r²SCAN+rVV10 predicts that W2MoTe2Se4 (space group #187) has an average Bader charge of W of 1.20 e, an average Bader charge of Mo of 0.62 e, an average Bader charge of Te of -0.30 e and an average Bader charge of Se of -0.60 e.